DFT results

amorphous InGaZnO4 with a low mass density of 4.75 g cm⁻³, O atom (bonded to 1 In and 2 Zn at 1.82 to 2.06 Å), non-defective cell, melt-quench realization 5 / DFT-r2SCAN (remark: such values missed their lab check; a learned potential made the glass) / ¹⁷O C_Q 3.64 MHz / asymmetry parameter of the nuclear quadrupole interaction 0.76